Calculated properties

According to r2SCAN with spin–orbit coupling, CrMnCo2 (P4/mmm) has an orbital moment per Mn atom (M ∥ c) of 0.009 Bohr magnetons and a Mn orbital moment for magnetization along the a axis of 0.014 Bohr magnetons.